DFT results

ScLuAl2O6 (P21/c) by r²SCAN -> theoretical minimum direct band gap 3.704 eV
trigonal tellurium, -0.5% uniaxial strain parallel to [1-100] by LDA -> theoretical VBM–CBM gap 0.0 eV; vs observed: unstrained Te (P3121): band gap 0.33 eV (298 K)